{"compound": "HfO2", "space_group": "Pca21", "system": "F on O's site next to Ti on Hf's site, charge -1, spin 1, on the O site with 3 Hf at a mean 2.10 Å, about C1 symmetry, nucleus: Ti with 6 O at 2.16 to 2.39 Å and 1 F at 2.20 Å, part of the defect and with the most spin", "method": "HSE06 hybrid DFT", "remark": "transition-metal guests' couplings missed their lab check; the electron may be partly the host's own; the orbital term is left out, and may be large", "axial ⁴⁷Ti hyperfine coupling b (A∥ = a + 2b) [MHz]": -2.38}
{"compound": "wurtzite AlN", "system": "complex of an O-for-N substitution and a Ti-for-Al substitution, charge -1, spin 3/2, about C1 symmetry, nucleus: Ti with 3 N at 2.06 to 2.21 Å and 1 O at 2.16 Å, part of the defect and with the most spin", "method": "r²SCAN on HSE06 geometries", "remark": "transition-metal guests' couplings missed their lab check; the orbital term is left out, and may be large; in a test radical the isotropic part was over 25% off the all-electron value", "axial ⁴⁷Ti hyperfine coupling b (A∥ = a + 2b) [MHz]": -1.97}
{"compound": "rutile (TiO2)", "system": "complex of a F-for-O substitution and a F-for-O substitution, charge +1, spin 1/2, about C1 symmetry, nucleus: Ti with 6 O at 2.01 to 2.04 Å, with the most spin", "method": "DD-PBE0 on HSE06 geometries", "remark": "hardly checked against measurements for such a metal; this charge is never the stable one; the orbital term is left out, and may be large", "axial ⁴⁷Ti hyperfine coupling b (A∥ = a + 2b) [MHz]": 10.4}
{"compound": "4H-SiC", "system": "complex of a N-for-C substitution and a Ti-for-Si substitution, 4H polytype, charge 0, spin 1/2, on the hexagonal site of C and the quasi-cubic site of Si, about Cs symmetry, nucleus: Ti with 3 C at 2.01 to 2.13 Å and 1 N at 2.11 Å, part of the defect and with the most spin", "method": "PBEsol on HSE06 geometries", "remark": "transition-metal guests' couplings missed their lab check; the orbital term is left out, and may be large", "axial ⁴⁷Ti hyperfine coupling b (A∥ = a + 2b) [MHz]": 9.29}
{"compound": "cubic Y2O3", "space_group": "Ia-3", "system": "Ti on Y's site, charge 0, spin 1/2, on the Y site with 6 O at a mean 2.28 Å, about S6 symmetry, nucleus: Ti with 6 O at 2.14 to 2.16 Å, part of the defect and with the most spin", "method": "r²SCAN on HSE06 geometries", "remark": "transition-metal guests' couplings missed their lab check; the orbital term is left out, and may be large; in a test radical the isotropic part was over 25% off the all-electron value", "axial ⁴⁷Ti hyperfine coupling b (A∥ = a + 2b) [MHz]": -14.8}
{"compound": "HfZrO4", "space_group": "Pc", "system": "complex of a F-for-O substitution and a Ti-for-Hf substitution, polar orthorhombic phase, Hf and Zr in alternate (001) planes, charge 0, spin 1/2, on the O site with 2 Hf and 1 Zr at a mean 2.11 Å, about C1 symmetry, nucleus: Ti with 6 O at 2.02 to 2.43 Å and 1 F at 2.15 Å, part of the defect and with the most spin", "method": "DD-PBE0 on HSE06 geometries", "remark": "transition-metal guests' couplings missed their lab check; the orbital term is left out, and may be large", "axial ⁴⁷Ti hyperfine coupling b (A∥ = a + 2b) [MHz]": 17.7}